Calculations on a sheet of Hf4Se3STe4 with rSCAN (remark: doubtful: it includes the strain energy of another functional's geometry) yield an energy of mixing from HfSeTe and HfSTe as such sheets of -1.280 meV/atom.